## amorphous InGaZnO₄ (a-InGaZnO₄), O atom (bonded to 1 In, 1 Ga and 1 Zn; 2.65 Å from the defect) at interstitial H (charge -1; as H on metal; nearest metals Ga at 1.8 Å, In at 2.0 Å, Zn at 2.3 Å, Ga at 2.9 Å and In at 3.2 Å)
DFT (r2SCAN) results
remark: not checked against measurements; a learned potential made the glass; usually not the lowest form at this charge; includes a lasting rearrangement of the glass; without the cell's charged background, about 0.2 eV higher per unit of positive charge; with the core hole its sign may differ
initial-state O 1s core-level shift (CLS) from the mean O binding energy in the defect-free film: -0.08 eV
O 1s binding energy shift without final-state effects, relative to the same atom in the absence of the defect: 0.06 eV